Simulation summary

HSEsol run on TiSiC2 (space group R3m), -2% biaxial strain in the (0001) plane finished: theoretical E_gap = 1.93 eV
MACE-MPA-0 (machine-learned potential) run on InLuO3 (space group P3m1) finished: elastic stiffness coefficient c44 = 70.40 GPa, Poisson's ratio ν_H in the Hill approximation = 0.412, polycrystalline longitudinal sound velocity = 4.710 km/s, polycrystalline shear wave velocity = 1.825 km/s, elastic Debye temperature θ_D = 263.5 K
DFT-PBE run on Ti4CoNiCu2 (space group P4mm) finished: net magnetic moment μ = 0.14 μB per atom
DFT (LDA) run on YVSe4 (space group P3m1) (remark: doubtful: it includes the strain energy of another functional's geometry) finished: heat of formation = -0.88 eV atom⁻¹
DFT-PBE run on Ca2InVO6 (space group P21/c) finished: theoretical E_gap = 0.00 eV
PET-MAD-S 1.6 (machine-learned potential) run on willemite-II Si3N4, [001], [110] shear strain component = +1.12% finished: strain-induced change in total energy = 0.797 meV atom⁻¹, tangential stress = 2.426 GPa
r2SCAN+rVV10 run on PtPdSi2 (space group Pmn21) finished: density of electronic states g(E) within roughly 0.2 eV on either side of the Fermi level = 0.212 states/eV per atom
DFT-PBEsol run on Cr2VAs2I2 (space group C2/m), under biaxial strain of -2% in the (001) plane finished: b lattice parameter = 3.725 Å
PBE+D3(BJ) run on WCTe (space group Cmc21) (remark: doubtful) finished: b lattice parameter = 13.85 Å
DFT (r2SCAN) run on InSe, sheet finished: conduction band minimum below the vacuum level = 4.27 eV
hybrid DFT (HSE06) run on ordered In0.25Ga0.75Sb (space group Pm), [001] axis strained uniaxially by -4.5% (remark: doubtful: the step to a band edge, which was taken from another method's bands, may not hold here) finished: theoretical E_gap = 0.00 eV [experiment: unstrained In0.25Ga0.75Sb (alloy, F-43m): band gap 0.5 eV (polycrystal, 300 K, electrical and optical)]
revPBE run on ordered Ta0.5Nb0.5W (space group Pm) (remark: doubtful: it includes the strain energy of another functional's geometry) finished: relative energy E_rel (reference: P2/m ordering) = -4.648 meV atom⁻¹